Relaxed structures from a DFT study of interstitial H at the Ga core of the 30° Shockley partial in GaSb (F-43m)

They can include metastable forms and reference structures, such as a clean host or a free molecule. Learned potentials proposed many of the starting structures, and made any amorphous part.

The defect in the dipole's cell (Ga288HSb288, charge -1), relaxed in r2SCAN:
577
Lattice="23.1983 -21.2788 1.0439 21.9976 21.2788 -0.9209 0 0 17.3492" pbc="T T T"
Sb 13.517 10.178 -0.388
Ga 31.07 11.07 -0.309
Sb 18.603 6.636 -0.19
Sb 26.126 6.628 -0.162
Ga 21.11 7.513 -0.156
Ga 28.616 7.513 -0.224
Sb 21.084 10.169 -0.17
Sb 28.588 10.162 -0.225
Ga 23.588 11.05 -0.166
Ga 16.041 11.051 -0.243
Sb 16.072 13.717 -0.219
Ga 26.089 14.592 -0.162
Sb 23.708 3.086 -0.072
Ga 18.671 3.982 -0.112
Ga 26.196 3.976 -0.106
Sb 23.591 13.705 -0.13
Ga 18.592 14.598 -0.14
Sb 26.118 17.246 -0.082
Sb 18.659 17.258 -0.048
Ga 21.179 18.157 -0.023
Sb 21.343 -0.45 0.079
Ga 16.459 0.45 0.072
Ga 23.831 0.434 0.056
Sb 14.017 -0.484 0.171
Ga 14.037 -3.142 0.318
Ga 29.063 -3.099 0.255
Sb 34.226 -3.887 0.42
Ga 11.607 -6.819 0.505
Ga 34.212 -6.575 0.536
Sb 11.625 -4.208 0.515
Sb 9.077 -7.579 0.643
Ga 6.606 -3.129 0.775
Ga 36.77 -3.088 0.925
Sb 6.644 -0.455 0.934
Ga 4.208 0.48 1.041
Sb 44.587 -0.456 1.18
Ga 42.112 0.453 1.245
Sb 4.556 3.119 1.283
Sb 37.021 -0.429 1.362
Ga 7.112 3.983 1.352
Sb 7.177 6.645 1.465
Ga 37.345 4.083 1.596
Sb 37.358 6.717 1.647
Ga 9.715 7.497 1.686
Sb 12.363 3.039 1.841
Sb 34.839 3.298 1.793
Ga 32.356 7.57 1.8
Sb 32.34 10.207 1.83
Ga 12.254 11.091 1.755
Sb 14.808 6.631 1.869
Sb 29.882 6.646 1.935
Sb 17.311 10.174 1.939
Sb 10.363 -0.67 2.015
Ga 14.864 3.972 1.972
Ga 29.934 3.995 1.99
Sb 22.371 6.627 2.021
Ga 17.324 7.515 1.965
Ga 24.869 7.509 2.008
Sb 24.839 10.161 1.998
Ga 27.335 11.042 1.953
Ga 19.823 11.054 1.997
Sb 19.84 13.712 2.031
Sb 27.329 13.692 1.986
Ga 22.348 14.598 2.05
Sb 32.487 -0.464 2.102
Sb 19.944 3.092 2.079
Sb 27.458 3.091 2.065
Ga 22.442 3.973 2.086
Sb 22.4 17.255 2.138
Ga 24.906 18.154 2.115
Sb 25.135 -0.454 2.214
Ga 20.098 0.444 2.25
Ga 27.625 0.439 2.166
Ga 34.795 0.718 2.18
Ga 22.762 -17.262 2.334
Sb 17.612 -0.449 2.3
Ga 12.735 0.439 2.288
Sb 20.257 -18.161 2.37
Sb 22.831 -14.608 2.418
Ga 25.344 -13.725 2.429
Ga 22.833 -6.639 2.436
Sb 22.772 -3.986 2.37
Ga 17.753 -3.1 2.402
Ga 25.274 -3.106 2.372
Ga 17.856 -13.695 2.486
Sb 25.368 -11.068 2.461
Sb 17.854 -11.049 2.517
Ga 20.354 -10.17 2.466
Ga 27.884 -10.191 2.509
Sb 20.331 -7.519 2.454
Sb 27.878 -7.53 2.485
Ga 15.314 -6.657 2.542
Sb 15.273 -4.007 2.494
Sb 30.35 -3.985 2.468
Ga 32.866 -3.084 2.53
Ga 30.395 -6.647 2.568
Ga 10.335 -3.257 2.623
Sb 32.941 -11.102 2.676
Ga 12.846 -10.212 2.66
Sb 12.832 -7.572 2.697
Sb 35.478 -7.506 2.74
Ga 7.822 -6.71 2.829
Sb 7.84 -4.07 2.889
Ga 38.009 -6.664 2.985
Ga 8.1 0.456 2.993
Sb 38.069 -4 3.077
Ga 40.61 -3.123 3.174
Sb 3.045 -0.459 3.215
Ga 0.573 0.458 3.279
Sb 40.861 -0.461 3.396
Ga 38.402 0.444 3.508
Sb 8.422 3.072 3.506
Sb 38.533 3.118 3.726
Ga 36.113 7.568 3.842
H 34.85 0.713 3.91
Ga 10.992 3.879 3.936
Sb 10.992 6.57 3.886
Ga 33.602 4.156 3.981
Sb 33.594 6.769 3.977
Ga 13.509 7.497 4.012
Sb 13.518 10.177 3.951
Ga 31.088 11.061 4.022
Sb 18.596 6.629 4.149
Ga 28.626 7.525 4.111
Sb 28.594 10.174 4.11
Ga 16.038 11.057 4.096
Sb 16.062 13.725 4.125
Sb 16.152 3.09 4.182
Sb 31.188 3.109 4.152
Ga 18.664 3.972 4.229
Ga 26.199 3.975 4.23
Sb 26.136 6.629 4.172
Ga 21.104 7.51 4.182
Sb 21.085 10.167 4.166
Ga 23.589 11.052 4.171
Sb 23.602 13.709 4.204
Ga 18.583 14.599 4.203
Ga 26.104 14.598 4.173
Ga 31.29 0.444 4.288
Sb 23.713 3.088 4.262
Sb 18.64 17.259 4.3
Sb 26.155 17.256 4.251
Ga 21.158 18.155 4.321
Sb 21.395 -0.451 4.402
Sb 28.825 -0.455 4.383
Ga 16.293 0.446 4.44
Ga 23.879 0.438 4.375
Sb 23.989 -18.16 4.494
Ga 26.512 -17.264 4.506
Ga 21.51 -3.102 4.53
Ga 19.028 -17.26 4.561
Sb 19.082 -14.604 4.637
Sb 26.592 -14.608 4.6
Ga 21.585 -13.718 4.597
Sb 21.599 -11.062 4.631
Ga 24.108 -10.182 4.628
Sb 24.091 -7.526 4.613
Ga 26.603 -6.651 4.64
Ga 19.076 -6.641 4.626
Sb 19.019 -3.991 4.566
Sb 26.545 -3.994 4.562
Ga 29.053 -3.104 4.604
Sb 13.796 -0.48 4.562
Ga 29.118 -13.73 4.669
Sb 29.155 -11.066 4.69
Ga 16.605 -10.177 4.699
Sb 16.582 -7.53 4.694
Ga 14.011 -3.124 4.66
Sb 14.116 -11.08 4.793
Ga 31.682 -10.186 4.82
Sb 31.696 -7.508 4.762
Sb 34.244 -3.893 4.769
Ga 11.544 -6.645 4.852
Ga 34.218 -6.581 4.874
Sb 11.522 -3.978 4.868
Sb 9.07 -7.572 4.979
Ga 6.665 -3.141 5.104
Sb 6.91 -0.478 5.209
Ga 36.806 -3.113 5.256
Ga 4.411 0.454 5.332
Sb 44.501 -0.455 5.544
Ga 42.025 0.455 5.625
Ga 34.903 0.709 5.638
Sb 4.583 3.11 5.61
Sb 37.21 -0.482 5.695
Ga 7.126 3.977 5.672
Sb 7.188 6.641 5.791
Ga 37.365 4.089 5.926
Sb 37.366 6.721 5.993
Ga 9.722 7.496 6.018
Sb 34.873 3.281 6.106
Ga 12.255 11.092 6.094
Sb 12.324 3.023 6.194
Sb 14.797 6.618 6.212
Ga 32.349 7.578 6.178
Sb 32.338 10.214 6.183
Ga 14.842 3.951 6.318
Ga 29.923 3.998 6.311
Sb 29.875 6.649 6.274
Ga 17.315 7.506 6.302
Ga 24.871 7.507 6.341
Sb 17.309 10.168 6.273
Sb 24.838 10.159 6.333
Ga 19.823 11.049 6.332
Ga 27.334 11.037 6.292
Sb 27.323 13.686 6.329
Sb 32.658 -0.422 6.438
Sb 19.95 3.091 6.413
Sb 27.45 3.091 6.406
Ga 22.446 3.973 6.422
Sb 22.373 6.626 6.355
Sb 19.844 13.708 6.363
Ga 22.353 14.598 6.381
Ga 24.916 18.16 6.437
Ga 20.123 0.443 6.545
Ga 27.579 0.438 6.542
Sb 22.41 17.255 6.463
Sb 17.644 -0.454 6.57
Sb 25.101 -0.457 6.574
Sb 20.242 -18.161 6.716
Ga 22.751 -17.261 6.675
Sb 22.768 -3.988 6.712
Ga 17.756 -3.105 6.726
Ga 25.268 -3.108 6.713
Sb 22.824 -14.606 6.758
Ga 17.862 -13.691 6.824
Ga 25.337 -13.718 6.768
Sb 25.368 -11.061 6.798
Ga 20.355 -10.169 6.807
Ga 27.887 -10.184 6.849
Sb 20.328 -7.518 6.799
Sb 27.885 -7.522 6.822
Ga 22.83 -6.64 6.778
Sb 15.277 -4.012 6.813
Sb 30.369 -3.968 6.805
Ga 12.574 0.428 6.785
Sb 17.856 -11.047 6.859
Ga 15.32 -6.661 6.867
Ga 30.404 -6.634 6.905
Ga 32.891 -3.063 6.872
Sb 32.943 -11.103 7.014
Ga 12.846 -10.216 6.961
Sb 12.837 -7.578 6.961
Sb 35.474 -7.507 7.085
Ga 10.303 -3.251 7.146
Ga 7.815 -6.721 7.172
Ga 38.002 -6.658 7.336
Sb 7.815 -4.083 7.261
Sb 38.05 -3.992 7.449
Ga 40.59 -3.117 7.525
Sb 3.098 -0.45 7.472
Ga 7.929 0.48 7.498
Ga 0.622 0.46 7.554
Sb 10.287 -0.662 7.761
Sb 40.774 -0.451 7.793
Sb 8.384 3.09 7.86
Ga 38.299 0.495 7.956
Sb 38.515 3.151 8.088
Sb 10.983 6.575 8.228
Ga 36.106 7.582 8.184
Ga 10.971 3.887 8.286
Ga 33.615 4.048 8.334
Sb 33.617 6.695 8.312
Sb 13.518 10.177 8.288
Ga 13.504 7.499 8.351
Sb 28.588 10.161 8.449
Ga 16.041 11.051 8.432
Ga 31.07 11.069 8.361
Sb 16.172 3.086 8.516
Sb 31.163 3.131 8.485
Sb 18.603 6.635 8.484
Sb 26.125 6.627 8.512
Ga 21.11 7.513 8.518
Ga 28.616 7.512 8.454
Sb 21.085 10.169 8.503
Ga 23.588 11.05 8.508
Sb 16.073 13.717 8.458
Sb 23.591 13.705 8.543
Ga 18.593 14.597 8.534
Ga 26.089 14.592 8.511
Ga 31.366 0.49 8.591
Sb 23.707 3.085 8.602
Ga 18.671 3.981 8.562
Ga 26.196 3.975 8.572
Sb 26.117 17.246 8.591
Sb 18.66 17.255 8.625
Sb 28.89 -0.45 8.692
Ga 16.459 0.449 8.746
Ga 23.831 0.433 8.726
Ga 21.18 18.156 8.651
Sb 24 -18.159 8.822
Ga 26.522 -17.265 8.831
Sb 14.017 -0.484 8.845
Sb 21.343 -0.45 8.751
Ga 19.022 -17.257 8.908
Sb 26.597 -14.608 8.928
Ga 21.582 -13.718 8.938
Sb 24.096 -7.525 8.95
Sb 19.004 -3.986 8.906
Sb 26.551 -3.989 8.897
Ga 21.497 -3.101 8.869
Ga 29.061 -3.102 8.939
Sb 19.079 -14.602 8.98
Ga 29.125 -13.739 9
Sb 21.602 -11.062 8.969
Sb 29.156 -11.072 9.026
Ga 16.594 -10.177 9.038
Ga 24.11 -10.181 8.967
Sb 16.567 -7.528 9.035
Ga 19.062 -6.638 8.967
Ga 26.607 -6.646 8.976
Ga 14.037 -3.142 8.992
Sb 14.094 -11.052 9.132
Sb 31.692 -7.507 9.103
Sb 34.235 -3.888 9.12
Ga 31.681 -10.186 9.157
Ga 11.607 -6.819 9.179
Ga 34.211 -6.574 9.216
Sb 11.624 -4.208 9.189
Sb 9.077 -7.579 9.314
Ga 6.605 -3.129 9.449
Ga 36.777 -3.041 9.614
Sb 6.644 -0.455 9.607
Ga 4.208 0.48 9.713
Sb 44.594 -0.457 9.849
Ga 42.123 0.453 9.919
Sb 4.556 3.119 9.957
Ga 7.112 3.983 10.026
Sb 36.936 -0.389 10.076
Sb 7.178 6.645 10.14
Ga 37.313 4.071 10.295
Sb 37.353 6.707 10.331
Ga 9.716 7.498 10.361
Ga 12.255 11.093 10.431
Sb 12.364 3.039 10.515
Sb 34.831 3.23 10.505
Sb 14.809 6.631 10.544
Ga 32.348 7.583 10.481
Sb 32.336 10.218 10.504
Ga 14.864 3.971 10.646
Sb 29.88 6.645 10.612
Ga 17.325 7.514 10.639
Sb 17.312 10.173 10.613
Ga 27.335 11.043 10.627
Sb 10.362 -0.67 10.689
Sb 27.457 3.092 10.742
Ga 29.935 3.991 10.684
Sb 22.371 6.627 10.695
Ga 24.869 7.508 10.683
Sb 24.839 10.161 10.672
Ga 19.824 11.053 10.671
Sb 19.841 13.712 10.705
Sb 27.329 13.692 10.659
Ga 22.349 14.598 10.724
Sb 32.519 -0.435 10.806
Ga 27.609 0.439 10.847
Sb 19.944 3.091 10.753
Ga 22.441 3.973 10.76
Sb 22.401 17.255 10.812
Ga 24.906 18.154 10.789
Sb 25.124 -0.455 10.888
Ga 20.099 0.444 10.923
Sb 20.259 -18.162 11.048
Ga 22.762 -17.262 11.008
Sb 22.769 -3.987 11.044
Ga 25.27 -3.107 11.047
Sb 17.612 -0.449 10.974
Ga 12.735 0.439 10.962
Sb 22.831 -14.608 11.094
Ga 25.344 -13.725 11.104
Sb 25.368 -11.068 11.136
Ga 20.352 -10.172 11.141
Sb 20.329 -7.52 11.129
Ga 22.831 -6.64 11.111
Sb 30.35 -3.982 11.147
Ga 17.753 -3.1 11.077
Ga 17.848 -13.698 11.165
Sb 17.852 -11.052 11.193
Ga 27.884 -10.19 11.184
Sb 27.877 -7.53 11.16
Ga 15.314 -6.656 11.217
Ga 30.392 -6.642 11.245
Sb 15.273 -4.006 11.168
Ga 32.856 -3.056 11.209
Ga 12.845 -10.209 11.336
Ga 10.334 -3.256 11.297
Ga 34.807 0.713 11.327
Sb 32.942 -11.101 11.351
Sb 12.832 -7.57 11.371
Sb 35.48 -7.505 11.417
Ga 7.822 -6.71 11.501
Sb 7.839 -4.07 11.562
Ga 38.01 -6.656 11.658
Ga 8.099 0.456 11.668
Sb 38.071 -3.993 11.751
Ga 40.615 -3.124 11.847
Sb 3.048 -0.459 11.887
Ga 0.578 0.458 11.951
Sb 40.888 -0.468 12.068
Ga 38.425 0.404 12.168
Sb 8.422 3.071 12.18
Sb 38.537 3.093 12.4
Ga 36.107 7.574 12.518
Ga 10.992 3.879 12.61
Sb 10.992 6.57 12.561
Sb 13.518 10.176 12.626
Ga 33.617 4.183 12.66
Sb 33.586 6.789 12.653
Ga 13.51 7.497 12.687
Ga 31.085 11.068 12.698
Sb 31.205 3.099 12.827
Sb 18.597 6.629 12.824
Sb 26.135 6.63 12.847
Ga 28.624 7.527 12.786
Sb 21.085 10.167 12.841
Sb 28.593 10.176 12.785
Ga 16.038 11.057 12.77
Ga 23.59 11.052 12.845
Sb 16.064 13.724 12.796
Ga 26.105 14.598 12.847
Sb 16.153 3.09 12.857
Sb 23.711 3.088 12.937
Ga 18.664 3.972 12.904
Ga 26.197 3.976 12.906
Ga 21.105 7.51 12.857
Sb 23.602 13.71 12.879
Ga 18.584 14.597 12.878
Sb 26.154 17.256 12.926
Ga 31.27 0.418 12.978
Sb 18.643 17.256 12.973
Ga 21.16 18.154 12.996
Sb 21.392 -0.451 13.077
Sb 28.804 -0.454 13.061
Ga 16.294 0.446 13.115
Ga 23.874 0.438 13.051
Sb 23.991 -18.16 13.168
Ga 19.019 -17.263 13.235
Ga 26.513 -17.263 13.18
Sb 19.018 -3.99 13.241
Sb 26.541 -3.997 13.237
Ga 21.509 -3.102 13.205
Sb 13.797 -0.48 13.237
Sb 19.082 -14.607 13.312
Sb 26.593 -14.607 13.274
Ga 21.583 -13.719 13.272
Ga 29.119 -13.729 13.343
Sb 21.598 -11.063 13.306
Ga 24.106 -10.183 13.302
Sb 24.089 -7.527 13.288
Ga 26.6 -6.652 13.315
Ga 19.076 -6.641 13.301
Ga 14.011 -3.123 13.335
Ga 29.044 -3.101 13.278
Sb 29.156 -11.065 13.365
Ga 16.604 -10.174 13.374
Sb 16.583 -7.528 13.369
Sb 31.699 -7.504 13.436
Sb 34.249 -3.881 13.438
Sb 14.117 -11.075 13.468
Ga 31.682 -10.182 13.494
Ga 11.543 -6.643 13.527
Ga 34.218 -6.567 13.545
Sb 11.522 -3.976 13.542
Sb 9.069 -7.567 13.654
Ga 6.665 -3.142 13.779
Ga 34.896 0.708 13.844
Ga 36.815 -3.085 13.923
Sb 6.909 -0.478 13.885
Ga 4.41 0.454 14.008
Sb 44.514 -0.457 14.218
Sb 37.182 -0.459 14.346
Ga 42.043 0.454 14.293
Sb 4.584 3.11 14.286
Ga 7.126 3.977 14.347
Sb 7.189 6.641 14.466
Ga 37.341 4.077 14.579
Sb 34.875 3.208 14.74
Sb 37.363 6.711 14.659
Ga 9.723 7.496 14.693
Ga 32.342 7.593 14.849
Ga 12.255 11.094 14.767
Sb 12.324 3.023 14.868
Sb 14.797 6.618 14.886
Sb 29.874 6.65 14.947
Sb 17.309 10.168 14.947
Sb 32.335 10.224 14.859
Ga 14.843 3.951 14.992
Ga 29.928 3.997 14.969
Sb 22.373 6.627 15.03
Ga 17.316 7.506 14.977
Ga 24.871 7.507 15.016
Sb 24.838 10.159 15.009
Ga 19.823 11.049 15.008
Ga 27.333 11.039 14.967
Sb 19.845 13.708 15.039
Sb 27.323 13.687 15.005
Sb 32.742 -0.377 15.072
Sb 19.95 3.091 15.088
Sb 27.452 3.093 15.08
Ga 22.445 3.974 15.097
Ga 22.353 14.598 15.057
Sb 22.41 17.255 15.139
Ga 24.916 18.16 15.113
Sb 17.644 -0.454 15.246
Ga 20.123 0.443 15.222
Ga 27.567 0.44 15.216
Ga 22.753 -17.261 15.349
Sb 25.094 -0.457 15.252
Sb 20.246 -18.161 15.386
Sb 22.826 -14.606 15.432
Ga 25.338 -13.717 15.443
Sb 22.766 -3.989 15.387
Ga 17.757 -3.105 15.401
Ga 25.266 -3.108 15.387
Ga 17.856 -13.695 15.494
Sb 25.369 -11.06 15.473
Sb 17.855 -11.049 15.532
Ga 20.353 -10.17 15.482
Ga 27.887 -10.182 15.523
Sb 20.327 -7.519 15.473
Sb 27.888 -7.52 15.496
Ga 15.32 -6.66 15.542
Ga 22.829 -6.641 15.453
Sb 15.277 -4.011 15.488
Sb 30.374 -3.959 15.472
Ga 32.884 -3.014 15.518
Ga 12.574 0.428 15.459
Ga 12.845 -10.212 15.635
Sb 12.837 -7.575 15.636
Ga 30.406 -6.626 15.576
Sb 32.943 -11.103 15.687
Sb 35.474 -7.504 15.753
Ga 7.815 -6.72 15.849
Ga 10.303 -3.251 15.821
Sb 7.815 -4.083 15.937
Ga 38.003 -6.658 16.006
Sb 38.055 -3.994 16.107
Ga 40.594 -3.118 16.196
Sb 3.098 -0.45 16.151
Ga 0.622 0.459 16.234
Ga 7.929 0.48 16.173
Sb 10.287 -0.662 16.436
Sb 40.788 -0.453 16.455
Sb 8.384 3.089 16.535
Ga 38.318 0.497 16.564
Sb 38.518 3.151 16.738
Ga 36.107 7.582 16.846
Ga 33.619 4.045 16.935
Sb 10.982 6.575 16.903
Ga 10.971 3.888 16.96
Sb 33.619 6.693 16.97
Ga 13.504 7.499 17.025
Sb 31.168 3.131 17.148
Ga 31.38 0.489 17.197
Sb 16.172 3.086 17.19
Sb 28.9 -0.448 17.354
Sb 24.001 -18.159 17.497
Ga 26.522 -17.265 17.507
Ga 21.498 -3.101 17.545
Ga 19.024 -17.258 17.576
Sb 19.08 -14.602 17.65
Sb 26.597 -14.608 17.602
Ga 21.583 -13.717 17.611
Sb 21.603 -11.062 17.643
Ga 24.11 -10.18 17.641
Sb 24.098 -7.524 17.624
Ga 19.063 -6.638 17.641
Ga 26.609 -6.645 17.649
Sb 19.004 -3.986 17.581
Sb 26.553 -3.987 17.571
Ga 29.125 -13.739 17.674
Sb 29.156 -11.072 17.7
Ga 16.594 -10.177 17.711
Sb 16.567 -7.528 17.709
Sb 14.094 -11.052 17.804
Ga 31.681 -10.185 17.83
Sb 31.693 -7.506 17.773
